r2SCAN on HSE06 geometries run on α-alumina in R-3c, No. 167, defect pair of a missing Al atom and a N substitutional on O (v_Al–N_O), charge -1, spin 1/2, about C1 symmetry, nucleus: O with 4 Al at 1.87 to 1.97 Å, 2.78 Å from the atom with the most spin (remark: in a test radical the isotropic part was over 25% off the all-electron value) finished: ¹⁷O isotropic hyperfine coupling constant = -8.87 MHz, uniaxial hyperfine constant b of the oxygen-17 nucleus (A∥ = a + 2b) = -3.45 MHz
DFT-HSE06 run on alpha-quartz SiO2 in P3221, Cr on Si's site, charge +1, spin 1/2, about C2 symmetry, nucleus: O with 2 Si at 1.60 to 1.63 Å, 3.5 Å from the atom with the most spin, mean of 2 alike finished: ¹⁷O isotropic hyperfine coupling constant = -1.02 MHz, uniaxial hyperfine constant b of the oxygen-17 nucleus (A∥ = a + 2b) = -0.44 MHz, ¹⁷O quadrupolar coupling constant C_Q = -5.46 MHz, η_EFG = 0.11, spin-up minus spin-down electron count in the atom's Voronoi cell = 0.001 electrons, p-projected spin magnetization within the atom's PAW sphere = 0.001 electrons
DD-PBE0 on HSE06 geometries run on baddeleyite-type hafnium oxide, interstitial W (Wᵢ), charge -1, spin 1/2, about C1 symmetry, nucleus: O with 3 Hf at 2.10 to 2.17 Å and 1 W at 2.17 Å, 2.17 Å from the atom with the most spin finished: ¹⁷O isotropic hyperfine coupling constant = -3.07 MHz, uniaxial hyperfine constant b of the oxygen-17 nucleus (A∥ = a + 2b) = -2.82 MHz, ¹⁷O quadrupolar coupling constant C_Q = -2.18 MHz, spin-up minus spin-down electron count in the atom's Voronoi cell = 0.020 electrons
DD-PBE0 on HSE06 geometries run on HZO in Pc, No. 7, Fe substitutional on Hf (Fe_Hf), polar orthorhombic phase, Hf and Zr in alternate (001) planes, charge 0, spin 3, about C1 symmetry, nucleus: O with 1 Fe at 2.08 Å, 2 Zr at 2.11 to 2.24 Å and 1 Hf at 2.23 Å, 2.08 Å from the atom with the most spin (remark: a lower, rearranged state exists) finished: ¹⁷O isotropic hyperfine coupling constant = -8.23 MHz, uniaxial hyperfine constant b of the oxygen-17 nucleus (A∥ = a + 2b) = -2.52 MHz, ¹⁷O quadrupolar coupling constant C_Q = -1.39 MHz, spin-up minus spin-down electron count in the atom's Voronoi cell = 0.106 electrons
PBEsol on HSE06 geometries run on IGZO in P2/m, No. 10, defect pair of antisite Zn on the Ga sublattice and antisite Zn on the Ga sublattice (Zn_Ga–Zn_Ga), Ga and Zn ordered in rows, charge 0, spin 1, about C2h symmetry, nucleus: O with 3 Zn at 2.01 to 2.04 Å, with the most spin, mean of 2 alike (remark: a mean over unlike nuclei or directions; not a gapped ground state in this method) finished: ¹⁷O isotropic hyperfine coupling constant = -10.5 MHz, uniaxial hyperfine constant b of the oxygen-17 nucleus (A∥ = a + 2b) = -27.2 MHz, ¹⁷O quadrupolar coupling constant C_Q = -4.19 MHz, spin-up minus spin-down electron count in the atom's Voronoi cell = 0.483 electrons
DFT-HSE06 run on disilicon dinitride oxide in Cmc2₁, No. 36, defect pair of a missing O atom and antisite N on the O sublattice (v_O–N_O), charge 0, spin 1/2, about Cs symmetry, nucleus: O with 2 Si at 1.63 Å, 5.17 Å from the atom with the most spin, mean of 2 alike finished: ¹⁷O isotropic hyperfine coupling constant = -2.40 MHz, uniaxial hyperfine constant b of the oxygen-17 nucleus (A∥ = a + 2b) = -0.41 MHz, ¹⁷O quadrupolar coupling constant C_Q = -5.48 MHz, η_EFG = 0.06, spin-up minus spin-down electron count in the atom's Voronoi cell = 0.002 electrons, p-projected spin magnetization within the atom's PAW sphere = 0.002 electrons
DFT-HSE06 run on α-quartz germanium dioxide, N substitutional on O (N_O), charge 0, spin 1/2, about C1 symmetry, nucleus: O with 2 Ge at 1.74 Å, 2.85 Å from the atom with the most spin finished: ¹⁷O isotropic hyperfine coupling constant = -3.10 MHz, uniaxial hyperfine constant b of the oxygen-17 nucleus (A∥ = a + 2b) = -0.99 MHz, ¹⁷O quadrupolar coupling constant C_Q = -7.58 MHz, η_EFG = 0.58, spin-up minus spin-down electron count in the atom's Voronoi cell = 0.003 electrons, p-projected spin magnetization within the atom's PAW sphere = 0.002 electrons